Simulation summary

We ran DFT (LDA) on a (10-11) film of PtAg (about 9 Å thick ({20-21} on the underlying hexagonal axes), with Zn for the outermost Ag) and found that its vacuum work function is 4.6 eV.
We ran DFT (PBEsol) on a neutral Sb-on-Ga antisite (site 3 of 3) in Ga6AsSb5 (C2) (36-atom cell, from the pure elements) (remark: doubtful) and found that its energy of formation is 1.6 eV.
We ran r2SCAN+rVV10 on As substituting for Fe (next to 4 Fe and 4 Ga) in D03 Fe3Ga (Fm-3m) (1 in 24) and found that its electronic DOS in a window of about ±0.4 eV centered on the Fermi energy is 0.658 states/eV per atom, its spin polarisation in the vicinity of the Fermi level is -52.09 % and its maximum spin magnetic moment on a single atom is 2.750 μB.
When Eu substituting for Gd (site 2 of 3) in monoclinic Gd2O3 (C2/m) (1 in 12) is calculated with DFT (PBEsol), the total magnetic moment per cell is 83 μB and the maximum spin magnetic moment on a single atom is 6.851 μB.
We ran HLE16 on a (110) slab of tetragonal Hg1 Se2 Zn1 (I$\bar{4}$2d) (4.2 Å film) and found that its ionization energy is 7.2 eV.
We ran DFT (PBEsol) on the neutral point defect V$_\text{Cd}$ (site 4 of 4) in trigonal Cd4 Hg2 S5 Se1 (P3m1) (36-atom cell) (remark: doubtful) and found that its total magnetic moment per cell is 0.417 μB and its maximum spin magnetic moment on a single atom is 0.056 μB.
We ran DFT (r2SCAN) on the (101) surface of BaCaPt (P4/nmm) (12.2 Å film) and found that its computed bandgap energy is 0.0 eV.
When a (100) slab of tetragonal N3 Zr4 (I4/mmm) (11.4 Å film) is calculated with PET-OMat-S (machine-learned potential), the surface formation energy is 1.4 J/m2.
When a neutral C interstitial in Ca6NbO8 (I4/mmm) (30-atom cell) is calculated with DFT (r2SCAN), the largest atomic shift in the host crystal is 1.237 Å.
When a (11$\bar{2}$0) slab of rhombohedral Co3 Ir1 Ni1 (R3m) (3.8 Å film) is calculated with DFT (PBEsol), the mean NN distance is 2.328 Å, the slab thickness between the outermost nuclei is 2.479 Å and the closest atom–atom distance is 2.209 Å.
When a (010) slab of orthorhombic Al1 Ni1 W1 (Cmmm) (14.7 Å film) is calculated with hybrid DFT (HSE06), the vacuum work function is 4.5 eV.
When a neutral K interstitial in KHg2AlS4 (I222) (32-atom cell, from the pure elements) is calculated with MACE-MPA-0 (machine-learned potential), the energy of formation is -1.1 eV.
When the (110) surface of SnSeTe (C2/m) (7.6 Å film) is calculated with DFT (LDA) (remark: doubtful: it includes the strain energy of another functional's geometry), the surface formation energy is 0.4 J/m2.
We ran DFT (r2SCAN) on a (100) slab of monoclinic Ag6 Pd2 Pt1 (C2/m) (12.7 Å film) and found that its electronic DOS in a window of about ±0.2 eV centered on the Fermi energy is 0.295 states/eV per atom.
When a neutral W-on-Se antisite (site 5 of 6) in TaW3S2Se6 (Pm) (24-atom cell) is calculated with DFT (r2SCAN), the electronic DOS in a window of about ±0.4 eV centered on the Fermi energy is 0.400 states/eV per atom.
We ran DFT (r2SCAN) on Na substituting for Pt in PtN2 (Pa-3) (1 in 8) (remark: doubtful: the moment doesn't fit the electron count, so bands are partly filled on this k-mesh) and found that its computed gap between the highest occupied and lowest unoccupied levels is 0.000 eV.
We ran DFT (PBEsol) on MgMo2Rh3 (P4/mmm) and found that its atomic volume is 14 Å³/atom.
When Ba3Pt4Sn4 (I-43m) is calculated with hybrid DFT (HSE06), the electronic DOS in a window of about ±0.4 eV centered on the Fermi energy is 0.525 states/eV per atom, the G$_{VRH}$ is 10.45 GPa, the modulus of elasticity (Hill average) is 29.94 GPa, the C$_{11}$ is 115.2 GPa, the C$_{12}$ is 52.36 GPa and the C$_{44}$ is 3.90 GPa.
We ran hybrid DFT (HSE06) on BaMg2As2O8 (R-3) and found that its computed largest E$_{g}$ near the Fermi energy is 5.757 eV and its computed gap between the highest occupied and lowest unoccupied levels is 5.757 eV.
We ran vdW-DF2 on a (100) slab of tetragonal Ag1 Ba1 Mg2 Si1 (I4mm) (4.5 Å film) and found that its electronic DOS in a window of about ±0.2 eV centered on the Fermi energy is 0.565 states/eV per atom.
We ran AM05 on the point defect Se$_\text{Nb}$ in fergusonite LaNbO$_{4}$ (1 in 4) (remark: doubtful: it includes the strain energy of another functional's geometry) and found that its substitutional energy is 7.5 eV.
We ran N12-SX on a (110) slab of tetragonal As2 Ba1 Ge1 (I$\bar{4}$2d) (15.8 Å film) and found that its EA is 2.7 eV.
When the neutral point defect Nb$_\text{V}$ in hexagonal N4 Nb2 Ta1 V1 (P$\bar{6}$m2) (32-atom cell) is calculated with DFT (r2SCAN), the electronic DOS in a window of about ±0.4 eV centered on the Fermi energy is 0.130 states/eV per atom.
We ran DFT (PBEsol) on the (100) surface of VCu2 (I4/mmm) (8.8 Å film) and found that its net spin moment is 0.1 μB/atom.
When the (11-20) surface of InAl3N2P2 (P3m1) (5.3 Å film) is calculated with hybrid DFT (HSE06) (remark: doubtful: it includes the strain energy of another functional's geometry), the surface formation energy is 0.4 J/m2.
We ran DFT (PBEsol) on the point defect Sn$_\text{Ga}$ in orthorhombic Ga2 Ge1 O4 (Ama2) (1 in 12) and found that its total magnetic moment per cell is 1 μB and its maximum spin magnetic moment on a single atom is 0.188 μB.
We ran DFT (LDA) on the point defect Pb$_\text{Hf}$ (14-fold site) in orthorhombic Al1 Hf3 N1 (Cmcm) (1 in 18) and found that its electronic DOS in a window of about ±0.4 eV centered on the Fermi energy is 0.556 states/eV per atom.
When the (010) surface of CdHg2S3 (Imm2) (12.4 Å film) is calculated with vdW-DF3-opt2 (remark: doubtful: it includes the strain energy of another functional's geometry), the surface formation energy is 0.3 J/m2.
When the neutral point defect V$_\text{Pd}$ in rhombohedral Pd2 Sc3 (R$\bar{3}$) (30-atom cell, Sc-rich) is calculated with r2SCAN+D3(BJ)-ATM+SOC (remark: doubtful: it includes the strain energy of another functional's geometry), the energy of formation is 0.6 eV.
When a (010)-oriented film of Co1 Fe1 Si1 (about 7 Å thick) is calculated with DFT (r2SCAN) (remark: doubtful), the computed bandgap energy is 0.0 eV.
When a (100)-oriented film of Ba1 Sb2 Zn2 (about 13 Å thick (on the ordered crystal's own axes), with Cu for the outermost Zn) is calculated with DFT (r2SCAN) (remark: doubtful), the electronic DOS in a window of about ±0.2 eV centered on the Fermi energy is 0.272 states/eV per atom.
We ran DFT (PBEsol) on RuRhCoAl (P3m1) (remark: without LO-TO splitting) and found that its ω$_{max}$(Γ) is 373 cm-1.